Calculated properties

Calculations on the aqueous conversion of [RuF2(OH)4]²⁻ (octahedral, triplet) to [RuF2(OH)4]²⁻ (octahedral, singlet) with ωB97M-V/SMD//B3LYP-D4 with no outer waters (remark: not checked against measurements) yield a standard Gibbs energy change at 25 °C of 64.6 kJ/mol.
With PBE0-D3(BJ)/SMD//B3LYP-D4 with no outer waters, we obtain for the aqueous conversion of [HfF(OH)(H2O)5]²⁺ (distorted pentagonal bipyramidal, singlet) to [HfF(OH)(H2O)6]²⁺ (dodecahedral, singlet) (balanced by liquid water) (remark: not checked against measurements) a standard Gibbs energy change at 25 °C of 11.5 kJ/mol.
With LC-ωPBE-D3(BJ)/SMD//B3LYP-D4 with no outer waters, we obtain for the aqueous conversion of [Mn(OH)2(H2O)3] (distorted trigonal bipyramidal, sextet) to [Mn(OH)2(H2O)2] (tetrahedral, sextet) (stoichiometry completed with H₂O(l)) (remark: not checked against measurements) a standard Gibbs energy change at 25 °C of -3.1 kJ/mol.
Calculations on the aqueous conversion of [Cu(C2H3O2)(OH)(H2O)3] (square pyramidal, doublet, ligand bound by 1 carboxyl O) to [Cu(C2H3O2)(OH)(H2O)2] (square planar, doublet, ligand bound by 1 carboxyl O) (balanced by liquid water; ligand, in any protonation state: acetate) with LC-ωPBE-D3(BJ)/SMD//B3LYP-D4 with no outer waters (remark: not checked against measurements) yield a standard Gibbs energy change at 25 °C of -1.5 kJ/mol.
With PBE0-D3(BJ)/SMD//B3LYP-D4 with no outer waters, we obtain for the aqueous conversion of [Cu(C2H8N2)(OH)(H2O)2]⁺ (square pyramidal, doublet, ligand bound by 2 amine N) to [Cu(C2H8N2)(OH)(H2O)]⁺ (square planar, doublet, ligand bound by 2 amine N) (balanced by liquid water; ligand, in any protonation state: ethylenediamine) (remark: not checked against measurements) a standard Gibbs energy change at 25 °C of -1.8 kJ/mol.
Calculations on the aqueous conversion of [Ti(SO4)2(H2O)4] (pentagonal bipyramidal, singlet, ligand bound by 3 sulfuryl O) to [Ti(HSO4)2(OH)2(H2O)2] (octahedral, singlet, ligand bound by 2 sulfuryl O, protonated at sulfuryl O ×2) (balanced by liquid water; ligand, in any protonation state: sulfate) with ωB97M-V/SMD//B3LYP-D4 with 12 explicit outer waters and a learned potential's vibrations (remark: not checked against measurements; unsure by about 10 kJ/mol) yield a standard Gibbs energy change at 25 °C of 37.0 kJ/mol.
Calculations on the aqueous conversion of [Hf(C3H2O4)(H2O)6]²⁺ (square antiprismatic, singlet, ligand bound by 2 carboxyl O) to [Hf(C3H3O4)(OH)(H2O)4]²⁺ (pentagonal bipyramidal, singlet, ligand bound by 2 carboxyl O, protonated at carboxyl O) (balanced by liquid water; ligand, in any protonation state: malonate) with LC-ωPBE-D3(BJ)/SMD//B3LYP-D4 with no outer waters (remark: not checked against measurements) yield a standard Gibbs energy change at 25 °C of 3.9 kJ/mol.
Calculations on the aqueous conversion of [Bi(H2PO4)(OH)(H2O)4]⁺ (pentagonal pyramidal, singlet, ligand bound by 1 phosphoryl O, protonated at phosphoryl O ×2) to [Bi(H2PO4)(OH)(H2O)6]⁺ (dodecahedral, singlet, ligand bound by 1 phosphoryl O, protonated at phosphoryl O ×2) (balanced by liquid water; ligand, in any protonation state: phosphate) with ωB97M-V/SMD//B3LYP-D4 with 12 explicit outer waters and a learned potential's vibrations (remark: not checked against measurements; unsure by about 10 kJ/mol) yield a standard Gibbs energy change at 25 °C of 13.0 kJ/mol.
Calculations on the aqueous conversion of [VO2(C2H4NO2)(H2O)] (distorted trigonal bipyramidal, singlet, ligand bound by 1 amine N and 1 carboxyl O) to [VO2(C2H4NO2)(H2O)2] (octahedral, singlet, ligand bound by 1 amine N and 1 carboxyl O) (balanced by liquid water; ligand, in any protonation state: glycinate) with PBE0-D3(BJ)/SMD//B3LYP-D4 with no outer waters (remark: not checked against measurements) yield a standard Gibbs energy change at 25 °C of 18.8 kJ/mol.
With ωB97M-V/SMD//B3LYP-D4 with no outer waters, we obtain for the aqueous conversion of [Ce(SO4)(H2O)7]⁺ (dodecahedral, doublet, ligand bound by 1 sulfuryl O) to [Ce(SO4)(H2O)8]⁺ (tricapped trigonal prismatic, doublet, ligand bound by 1 sulfuryl O) (balanced by liquid water; ligand, in any protonation state: sulfate) (remark: not checked against measurements) a standard Gibbs energy change at 25 °C of 2.8 kJ/mol.
Calculations on the aqueous conversion of [In(C2H3O2)(OH)(H2O)4]⁺ (octahedral, singlet, ligand bound by 1 carboxyl O) to [In(C2H3O2)(OH)(H2O)3]⁺ (octahedral, singlet, ligand bound by 2 carboxyl O) (balanced by liquid water; ligand, in any protonation state: acetate) with r2SCAN-D4/SMD//B3LYP-D4 with no outer waters (remark: not checked against measurements) yield a standard Gibbs energy change at 25 °C of -1.3 kJ/mol.
Calculations on the aqueous conversion of [TiO(C2H3O2)(H2O)4]⁺ (distorted pentagonal bipyramidal, singlet, ligand bound by 2 carboxyl O) to [TiO(C2H4O2)(OH)(H2O)3]⁺ (octahedral, singlet, ligand bound by 1 carboxyl O, protonated at carboxyl O) (balanced by liquid water; ligand, in any protonation state: acetate) with r2SCAN-D4/SMD//B3LYP-D4 with no outer waters (remark: not checked against measurements) yield a standard Gibbs energy change at 25 °C of 4.4 kJ/mol.
With r2SCAN-D4/SMD//B3LYP-D4 with no outer waters, we obtain for the aqueous conversion of [CoCl3(OH)(H2O)2]⁻ (octahedral, singlet) to [CoCl3(OH)]⁻ (tetrahedral, quintet) (balanced by liquid water) (remark: not checked against measurements; a closed shell was kept, though an open one is lower) a standard Gibbs energy change at 25 °C of -53.8 kJ/mol.
Calculations on the aqueous conversion of [Hf(C2O4)(OH)3(H2O)]⁻ (distorted octahedral, singlet, ligand bound by 2 carboxyl O) to [Hf(C2O4)(OH)3]⁻ (trigonal bipyramidal, singlet, ligand bound by 2 carboxyl O) (balanced by liquid water; ligand, in any protonation state: oxalate) with r2SCAN-D4/SMD//B3LYP-D4 with no outer waters (remark: not checked against measurements) yield a standard Gibbs energy change at 25 °C of 20.2 kJ/mol.
With r2SCAN-D4/SMD//B3LYP-D4 with no outer waters, we obtain for the aqueous conversion of [Ag(NH2OH)(H2O)3]⁺ (roughly seesaw, singlet, ligand bound by 1 amine N, protonated at O on N) to [Ag(NH2OH)(H2O)2]⁺ (T-shaped, singlet, ligand bound by 1 amine N, protonated at O on N) (balanced by liquid water; ligand, in any protonation state: hydroxylamine) (remark: not checked against measurements) a standard Gibbs energy change at 25 °C of -0.9 kJ/mol.
Calculations on the aqueous conversion of [SiO2F2]²⁻ (tetrahedral, singlet) to [SiF2(OH)4]²⁻ (octahedral, singlet) (stoichiometry completed with H₂O(l)) with LC-ωPBE-D3(BJ)/SMD//B3LYP-D4 with no outer waters (remark: not checked against measurements) yield a standard Gibbs energy change at 25 °C of 10.3 kJ/mol.
With ωB97M-V/SMD//B3LYP-D4 with no outer waters, we obtain for the aqueous conversion of [Pb(C6H4N3)(H2O)5]⁺ (roughly pentagonal pyramidal, singlet, ligand bound by 1 ring N) to [Pb(C6H4N3)(H2O)3]⁺ (seesaw, singlet, ligand bound by 1 ring N) (balanced by liquid water; ligand, in any protonation state: benzotriazole) (remark: not checked against measurements) a standard Gibbs energy change at 25 °C of -14.1 kJ/mol.
With PBE0-D3(BJ)/SMD//B3LYP-D4 with no outer waters, we obtain for the aqueous conversion of [Ce(NH2OH)(H2O)7]³⁺ (dodecahedral, doublet, ligand bound by 1 O on N, protonated at amine N) to [Ce(NH2OH)(H2O)6]³⁺ (capped trigonal prismatic, doublet, ligand bound by 1 O on N, protonated at amine N) (balanced by liquid water; ligand, in any protonation state: hydroxylamine) (remark: not checked against measurements) a standard Gibbs energy change at 25 °C of -0.3 kJ/mol.
With r2SCAN-D4/SMD//B3LYP-D4 with no outer waters, we obtain for the aqueous conversion of [FeCl(OH)(H2O)4] (octahedral, quintet) to [FeCl(OH)(H2O)2] (tetrahedral, quintet) (stoichiometry completed with H₂O(l)) (remark: not checked against measurements) a standard Gibbs energy change at 25 °C of -11.9 kJ/mol.
With LC-ωPBE-D3(BJ)/SMD//B3LYP-D4 with no outer waters, we obtain for the aqueous conversion of [Bi(NH3)4(H2O)4]³⁺ (distorted dodecahedral, singlet) to [Bi(NH3)4]³⁺ (seesaw, singlet) (stoichiometry completed with H₂O(l)) (remark: not checked against measurements) a standard Gibbs energy change at 25 °C of -5.4 kJ/mol.
Calculations on the aqueous conversion of [Bi(C2H3N3)(OH)(H2O)4]²⁺ (pentagonal pyramidal, singlet, ligand bound by 1 ring N, protonated at ring N) to [Bi(C2H3N3)(OH)(H2O)5]²⁺ (pentagonal bipyramidal, singlet, ligand bound by 1 ring N, protonated at ring N) (balanced by liquid water; ligand, in any protonation state: 1,2,4-triazole) with LC-ωPBE-D3(BJ)/SMD//B3LYP-D4 with no outer waters (remark: not checked against measurements) yield a standard Gibbs energy change at 25 °C of 22.5 kJ/mol.
With r2SCAN-D4/SMD//B3LYP-D4 with no outer waters, we obtain for the aqueous conversion of [Cu(NH3)4(H2O)2]²⁺ (octahedral, doublet) to [Cu(NH3)4]²⁺ (square planar, doublet) (balanced by liquid water) (remark: not checked against measurements) a standard Gibbs energy change at 25 °C of 2.6 kJ/mol.
Calculations on the aqueous conversion of [Fe(C2H6NO)(H2O)4]²⁺ (octahedral, sextet, ligand bound by 1 alcohol O and 1 amine N) to [Fe(C2H7NO)(OH)(H2O)4]²⁺ (octahedral, sextet, ligand bound by 1 alcohol O, protonated at amine N) (balanced by liquid water; ligand, in any protonation state: ethanolamine) with LC-ωPBE-D3(BJ)/SMD//B3LYP-D4 with no outer waters (remark: not checked against measurements) yield a standard Gibbs energy change at 25 °C of 4.1 kJ/mol.
Calculations on the aqueous conversion of [MoO2(C3H4O3)(OH)(H2O)]⁻ (distorted octahedral, singlet, ligand bound by 1 alcohol O and 1 carboxyl O) to [MoO2(C3H4O3)(OH)]⁻ (trigonal bipyramidal, singlet, ligand bound by 1 alcohol O and 1 carboxyl O) (balanced by liquid water; ligand, in any protonation state: L-lactate) with PBE0-D3(BJ)/SMD//B3LYP-D4 with no outer waters (remark: not checked against measurements) yield a standard Gibbs energy change at 25 °C of -6.8 kJ/mol.
With ωB97M-V/SMD//B3LYP-D4 with 12 explicit outer waters and a learned potential's vibrations, we obtain for the aqueous conversion of [Ru(C2H5O7P2)(OH)(H2O)3]⁻ (octahedral, doublet, ligand bound by 2 phosphoryl O, protonated at alcohol O and phosphoryl O) to [Ru(C2H6O7P2)(OH)2(H2O)2]⁻ (octahedral, doublet, ligand bound by 2 phosphoryl O, protonated at alcohol O and phosphoryl O ×2) (balanced by liquid water; ligand, in any protonation state: 1-hydroxyethane-1,1-diphosphonate) (remark: not checked against measurements; unsure by about 10 kJ/mol) a standard Gibbs energy change at 25 °C of 6.0 kJ/mol.
Calculations on the aqueous conversion of [Co(C3H4N2)(H2O)5]²⁺ (octahedral, quartet, ligand bound by 1 ring N, protonated at ring N) to [Co(C3H4N2)(H2O)4]²⁺ (trigonal bipyramidal, quartet, ligand bound by 1 ring N, protonated at ring N) (balanced by liquid water; ligand, in any protonation state: pyrazole) with LC-ωPBE-D3(BJ)/SMD//B3LYP-D4 with no outer waters (remark: not checked against measurements) yield a standard Gibbs energy change at 25 °C of 20.5 kJ/mol.
Calculations on the aqueous conversion of [Fe(C2H3O3)(H2O)4]²⁺ (octahedral, sextet, ligand bound by 1 alcohol O and 1 carboxyl O, protonated at carboxyl O) to [Fe(C2H3O3)(H2O)5]²⁺ (octahedral, sextet, ligand bound by 1 alcohol O, protonated at carboxyl O) (balanced by liquid water; ligand, in any protonation state: glycolate) with r2SCAN-D4/SMD//B3LYP-D4 with no outer waters (remark: not checked against measurements) yield a standard Gibbs energy change at 25 °C of 8.8 kJ/mol.
With ωB97M-V/SMD//B3LYP-D4 with 12 explicit outer waters and a learned potential's vibrations, we obtain for the aqueous conversion of [In(CH3N5)(OH)2(H2O)3]⁺ (octahedral, singlet, ligand bound by 1 ring N, protonated at ring N) to [In(CH2N5)(OH)(H2O)5]⁺ (pentagonal bipyramidal, singlet, ligand bound by 1 ring N) (balanced by liquid water; ligand, in any protonation state: 5-aminotetrazolate) (remark: not checked against measurements; unsure by about 10 kJ/mol) a standard Gibbs energy change at 25 °C of 17.0 kJ/mol.
With ωB97M-V/SMD//B3LYP-D4 with no outer waters, we obtain for the aqueous conversion of [Hf(H3SiO4)(OH)(H2O)5]²⁺ (distorted pentagonal bipyramidal, singlet, ligand bound by 1 O, protonated at O ×3) to [Hf(H3SiO4)(OH)(H2O)4]²⁺ (octahedral, singlet, ligand bound by 1 O, protonated at O ×3) (balanced by liquid water; ligand, in any protonation state: silicate) (remark: not checked against measurements) a standard Gibbs energy change at 25 °C of 4.3 kJ/mol.
Calculations on the aqueous conversion of [Cu(HO2)(H2O)4]⁺ (square pyramidal, doublet, ligand bound by 1 O, protonated at O) to [Cu(HO2)(H2O)3]⁺ (square planar, doublet, ligand bound by 1 O, protonated at O) (balanced by liquid water; ligand, in any protonation state: peroxide) with LC-ωPBE-D3(BJ)/SMD//B3LYP-D4 with no outer waters (remark: not checked against measurements) yield a standard Gibbs energy change at 25 °C of 2.9 kJ/mol.
With LC-ωPBE-D3(BJ)/SMD//B3LYP-D4 with no outer waters, we obtain for the aqueous conversion of [Fe(C6H5O7)(OH)(H2O)2]⁻ (octahedral, sextet, ligand bound by 1 alcohol O and 2 carboxyl O, protonated at carboxyl O) to [Fe(C6H5O7)(OH)(H2O)2]⁻ (octahedral, sextet, ligand bound by 1 alcohol OH and 2 carboxyl O, protonated at coordinated alcohol O) (ligand, in any protonation state: citrate) (remark: not checked against measurements) a standard Gibbs energy change at 25 °C of 4.0 kJ/mol.
Calculations on the aqueous conversion of [Fe(OH)2(H2O)3] (distorted trigonal bipyramidal, quintet) to [Fe(OH)2(H2O)] (trigonal planar, quintet) (stoichiometry completed with H₂O(l)) with ωB97M-V/SMD//B3LYP-D4 with no outer waters (remark: not checked against measurements) yield a standard Gibbs energy change at 25 °C of 17.5 kJ/mol.